Calculated properties

With G₀W₀@r2SCAN, with the vacuum from r2SCAN, we obtain for the (11-20) surface of ZnBe3Se4 (space group R3m) a G0W0 ionization potential of 6.71 eV and an E_vac − E_CBM (G_0W_0) of 3.00 eV.

With G₀W₀@r2SCAN, with the vacuum from r2SCAN, we obtain for the (001) surface of scheelite SrWO4 a G0W0 ionization potential of 8.87 eV and an E_vac − E_CBM (G_0W_0) of 1.81 eV.